Calculated properties

With HSE06, we obtain for IrRhCoCu (No. 156) a N(E) within ~0.2 eV of EF of 0.420 states/eV per atom, a spin polarization ratio near the Fermi energy of -29.41 % and a maximum site-projected spin moment of 2.350 μ_B.
With r2SCAN, we obtain for a neutral V vacancy in Ti2VMo5 (I4/mmm) (32-atom cell) a N(E) within ~0.4 eV of EF of 0.959 states/eV per atom.